DFT results

[HSE06+D3] SnCdCu2TeSe3 (space group Cm): calculated Eg (direct) = 0.75 eV, calculated electronic band gap Eg with SOC included = 0.65 eV, mass density = 6.03 g/cm^3, energy relative to competing phases = 10 meV/atom
[r²SCAN] Co5Mg2B4 (space group Pbam): net magnetic moment μ = 0.32 Bohr magnetons per atom
[HSE06] Ag2SiS3 (space group P2_1/c): volume = 22.1 Å3/atom
[r²SCAN] Al3Ta4 (space group P6/mmm): volume = 16.5 Å3/atom
[r2SCAN+U] MnMgB2O5 (space group P-1): shear elastic modulus = 52 GPa, Young's modulus (Y) = 138 GPa
[r²SCAN] Dy2Ta3Ge4 (space group P21/c): B0 = 147 GPa
[r²SCAN] TaRhGa (space group P63/mmc), (10-10) surface: specific surface energy = 2.17 J/m^2
[RPBE] GaCo5Mn6(11-20) surface (space group P3m1), slab: large: E_ads(C) from RPBE = 1.10 eV, E_ads(O) from RPBE = -1.08 eV, RPBE adsorption energy of C relative to that of O = 2.17 eV
[HSE06] MgSnAs2O8 (space group C2/m): ΔEf = -1.64 eV atom⁻¹
[r²SCAN] CeHf7O16 (space group P-1), (11-3) surface: adsorption energy of atomic hydrogen on a surface anion = -1.04 eV
[RPBE] TiEu2O4(001) surface (space group I4/mmm) (remark: on (001), C next to Eu, O to Eu and O): RPBE dissociative adsorption energy of CO2 (adjacent fragments) = 2.88 eV
[r2SCAN+U] InCu8Sr7O16 (space group I-4m2): net magnetic moment μ = 0.00 Bohr magnetons per atom
[r²SCAN] Th2CoN3 (space group Immm): ΔEf = -1.43 eV atom⁻¹
[HSE06+D3] CdSn7(SCN)8F8 (space group Cm): calculated band-gap energy = 3.36 eV
[DD-RSH-CAM with spin-orbit coupling] stannite-type InZn2CuSe4: calculated band-gap energy = 2.05 eV
[HSE06] double perovskite HfMgLa2O6: net magnetic moment μ = 0.00 Bohr magnetons per atom
[HSE06] GeSb4S7 (space group P-3m1): calculated Eg (direct) = 0.82 eV, calculated electronic band gap Eg with SOC included = 0.73 eV
[r2SCAN+rVV10] ordered BeTe0.6Se0.4(100) surface (space group I-4m2): specific surface energy = 0.58 J/m^2
[r²SCAN] Pt5Ge (space group C2/m): volume = 15.3 Å3/atom
[r²SCAN] permingeatite (Cu3SbSe4), neutral Cu vacancy (V(Cu)): vacancy-induced Δμ_tot = 0.00 Bohr magnetons
[r²SCAN] Sc16Ge15MoO56 (space group C2/m): volume = 10.2 Å3/atom
[HSE06] AlCdAgS3 (space group Cm): calculated Eg (direct) = 2.09 eV, calculated electronic band gap Eg with SOC included = 2.03 eV
[RPBE] Ga3Nb2(101) surface (space group Fdd2): E_ads(H) from RPBE = -0.48 eV, E_ads(N) from RPBE = -1.38 eV, RPBE adsorption energy of H relative to that of N = 0.901 eV
[r2SCAN+U fit to orders] NiZnO2 (space group R-3m), transition: Néel: Weiss constant from a fit to ordered spin states = 0.0 K